r2SCAN predicts that Li$_2$CaMgBr$_4$Cl$_2$ [P1] (+1% strain applied along the [010] axis) has a longest distance from Ca to its first shell of neighbours of 2.932 Å and a mean transverse strain of -0.283 %.